DFT results

Within DFT-PBEsol, Pt2La3Ge4 (space group C2/m) is found to have a density of states within about 0.2 eV of the Fermi level of 0.505 states/eV per atom.